Computed values

compound, system, method, remark, O–O bond length [Å], length of the shortest oxygen–lanthanum bond [Å], longest O–La bond [Å]
bare hexagonal La2O3(0001), "surface O atom (bonded to O and 3 La; 2.3 Å below the adsorbate-free surface's top heavy atom; one of 2 alike) beside reacted H2O2 (split into 2 × OH (on La)), coverage 0.83 per nm²", r2SCAN+rVV10, other products may be lower, 1.46, 2.50, 2.61